Simulation summary

Q: What does LAK on r2SCAN geometries give for a Ga atom (with a share of the trapped electrons; neighbours O at 1.89, 1.94, 1.95 and 2.07 Å; nearest metal In at 2.75 Å; 1.75 Å from the defect) at an O vacancy (charge 0; the missing O was bonded to 1 In and 2 Ga; nearest metals In at 1.6 Å, Ga at 1.7 Å, Ga at 2.1 Å, Ga at 3.5 Å and Ga at 3.7 Å) in amorphous In-Ga-Zn-O (In:Ga:Zn = 1:2:1) (remark: such values missed their lab check; a learned potential made the glass)?
A: The ⁷¹Ga QCC (C_Q) is 22.3 MHz and the quadrupolar asymmetry is 0.10.

Q: What does r²SCAN give for Si:ZrO$_{2}$ in the antipolar Pbca phase, 12.5 cation% Si (stress-free, one quasi-random Zr28Si4O64 cell) (remark: not checked against measurements; the monoclinic phase is strongly distorted; a more distorted form of the stress-free monoclinic phase is lower)?
A: The energy relative to the m-phase is 87.7 meV per formula unit.

Task: estimate the r²SCAN result for a freestanding NW (wire axis ∥ [100], D = 0.44 nm) of IrSi in Pnma (6 atoms per repeat, as Ir3Si3, 300 K, current along the wire) (remark: not checked against measurements; partly reconstructed from the ideal cut; magnetic here, unlike the bulk, perhaps spuriously).
Answer: ballistic conductance G with a rigid -0.2 eV shift of the Fermi level 0.618 G₀, ballistic conductance G with a rigid -0.1 eV shift of the Fermi level 0.0327 G₀, ballistic conductance G with a rigid +0.1 eV shift of the Fermi level 0.0365 G₀ and ballistic conductance G with a rigid +0.2 eV shift of the Fermi level 0.404 G₀

Task: estimate the RPBE ΔSCF on r2SCAN+rVV10 geometries result for a C atom (bonded to 2 H, O and C) of intact adsorbed EtOH on (111)-oriented CoSi$_{2}$ with a bare surface ending in the atomic planes Si, Co, Si (coverage 0.91 per nm²) (remark: not checked against measurements).
Answer: core-level C 1s binding-energy shift (relative to C bonded to 2 H, O and C in gaseous EtOH, after adding the adsorbate-free surface's work function) -0.42 eV

Task: estimate the GGA-PBEsol result for orthorhombic Pca2_1 HfO$_{2}$ with La and Y on 6.25% and 6.25% of the cation sites and compensating V_O on 3.12% of the O sites (stress-free, one quasi-random Hf28La2Y2O62 cell) (remark: not checked against measurements).
Answer: cell parameter a 5.234 angstrom, cell length b 5.084 angstrom and c-axis lattice parameter 5.125 angstrom

Q: What does ωB97M-V/SMD//B3LYP-D4 give for the aqueous cleavage of the Zn-O bond of Zn(OH)(H2O)2-OIn(OH)2(H2O) (a cluster model of an oxide of In, Ga, Zn or Sn, such as IGZO or ITO) by oxalic acid (3 further explicit waters, etchant at 1 mol/L, a path on which the metal first binds the new group) (remark: this method missed its lab check; rough, as its top isn't a saddle; the metal has fewer neighbors than in many solids, so may react far more easily than its film; the metal may hold too few waters; ωB97M-V's barriers on metals are below measured ones; forms with a further bridge, which can be much lower, were left out)?
A: The ΔG‡ component at 25 °C from the electronic energy in vacuum is 51.2 kJ mol⁻¹, the implicit solvation term in ΔG‡ (25 °C) is -3.0 kJ mol⁻¹, the zero-point energy contribution to the Gibbs free energy of activation at 25 °C is -5.0 kJ mol⁻¹, the thermal enthalpy contribution to ΔG‡ at 25 °C is -0.3 kJ mol⁻¹ and the −TΔ‡S (25 °C) is 0.3 kJ mol⁻¹.

Task: estimate the DD-RSH-CAM result for an interstitial F atom in hexagonal BN (remark: a lower state may be missing; this method missed its lab check on levels).
Answer: E$_{ZPL}$ (electron capture, initial charge 0) 5.18 eV, relaxation energy E$_{rel}$ (electron capture, initial charge 0) 1.00 eV, ⟨ħω⟩ (e⁻ capture, initial q = 0) 124 meV, classical electron capture barrier ΔE$_{b}$ (initial charge 0) 4.41 eV, PL peak position for radiative electron capture by the 0 charge state 4.19 eV and PL FWHM (300 K, electron capture, initial charge 0) 0.84 eV

Task: estimate the LAK + Landauer transport result for the D022 Al3Nb(112) / 7.3 Cl atoms per nm² / D022 Al3Nb(112) junction (listed from the bottom up, close-packed rows parallel, the two leads twinned) (remark: the same calculation in r2SCAN missed its lab check on sharp joins of pure metals; an idealized interface; sensitive to the cell, as the crystal has few channels).
Answer: specific resistance 32.2 fΩ m², mean probability of electron backscattering at the interface 75.8 % and area-normalized Landauer conductance 0.02350 ×10¹⁵ S/m²